Calculated properties

Within r²SCAN, Ti3Ni5 (Ibam) is found to have an unscreened intraband plasma energy of 2.51 eV, a minimum Drude plasma frequency over polarization directions of 2.14 eV, an energy of the lowest-lying plasmon of 13.55 eV, a solar absorptance α_s (opaque) of 44 %, a T_lum (film thickness 10 nm) of 16 % and a width of the hyperbolic frequency range of 0.00 eV.